At the HSE06 level, CuAuGaAlTe₄ (#82) shows a calculated E_gap of 1.30 eV.

According to HSE06, MgCd2ZnSb4 (Pc) has a calculated E_gap of 0.61 eV.